DFT-LDA predicts that InSbSTe2 in R3m has a heat of formation of -0.2 eV atom⁻¹.

PET-OMAD-S (machine-learned potential) predicts that Nb3Hf2N5 in R-3m, rhombohedral has a heat of formation of -1.5 eV atom⁻¹.

DFT-LDA gives Ni6BSn2 in P-62m a heat of formation of -0.2 eV atom⁻¹.

PET-OMat-S (machine-learned potential) gives AlSc2P3 in P-6m2, hexagonal a heat of formation of -1.0 eV atom⁻¹.

DFT (PBE) predicts that ZnBeO2 in P3m1, trigonal has a heat of formation of -1.9 eV atom⁻¹.

MACE-MPA-0 (machine-learned potential) gives AlZrN in P31m, trigonal a heat of formation of -0.8 eV atom⁻¹.

rSCAN gives TaGaC2 in P6_3mc, hexagonal (remark: doubtful: it includes the strain energy of another functional's geometry) a heat of formation of 0.1 eV atom⁻¹.

PBE+U gives Ag3CoMn3O8 in P-1, triclinic a heat of formation of -1.4 eV atom⁻¹.

DFT (PBE) gives Sr2ZrPbO6 in Amm2 (remark: doubtful: it includes the strain energy of another functional's geometry) a heat of formation of -2.4 eV atom⁻¹.

As measured, Nb2O5 (phase not stated) has a formation enthalpy of -1900 kJ/mol (298 K). r2SCAN+rVV10 predicts that niobia in Cmmm, orthorhombic has a heat of formation of -2.9 eV atom⁻¹.

SCAN predicts that AlYScN3 in P3m1, trigonal (remark: doubtful: it includes the strain energy of another functional's geometry) has a heat of formation of -1.7 eV atom⁻¹.

In the lab, HgO (Pnma) shows a formation enthalpy of -90.7 kJ/mol, or -0.47 eV/atom (red, orthorhombic, 298 K). PBE+D4 predicts that orthorhombic mercury oxide has a heat of formation of -0.3 eV atom⁻¹.